DFT results

At the LDA level, Co substituting for Al (15-fold site) in Fe3Al2Si3 (space group P-1) (1 in 8) shows a total spin magnetic moment of the cell of 2.078 μ_B and a max. atomic spin moment m$_s$ of 1.235 μ_B.

According to r²SCAN, a two-dimensional (2D) nanosheet of GaTaOCl₄ has an ionization potential (IP) of 7.21 eV.